Simulation summary

| Crystal | Symmetry | Functional | Result |
|---|---|---|---|
| intermetallic CaAg$_2$Al$_3$ | P6/mmm | r²SCAN | shortest Ag–Al distance 2.71 angstrom; shortest Ca–Ag distance 3.18 angstrom |
| Ni$_3$Cr$_2$Ti(PO$_4$)$_6$ | R3 | r²SCAN+U | calculated band gap of the insulating spin channel 3.21 eV |
| Heusler Rh$_2$CuSn | Fm-3m | r²SCAN | per-atom electron population of the occupied Sn(5p) states 2.6; tin 5p band centre (filled states only, Fermi level at zero) -4.23 eV |
| indium gallium tin sulfide (InGa$_2$SnS$_6$) | C2/c | HSE | calculated E$_g$^SOC 0.00 eV |
| PdF$_2$ (palladium(II) fluoride) | P2$_1$/c | r²SCAN | shortest Pd–F distance 1.98 angstrom |
| rubidium actinium neptunium oxide (Rb$_4$AcNp$_3$O$_{12}$) | Im-3m | r²SCAN | atomic volume 17.0 Å3/atom |
| intermetallic NbRhPt$_{14}$ | P4/mmm | r²SCAN | shortest Nb–Pt distance 2.75 angstrom; first-neighbor distance r(Pt–Pt) 2.75 angstrom; shortest Rh–Pt distance 2.76 angstrom |
| Rh2NbGe | I4/mmm | r²SCAN | perceptual lightness L* 77; CIE 1976 a* coordinate 1; b* coordinate in CIELAB colour space -1; C* (CIELAB color) 2 |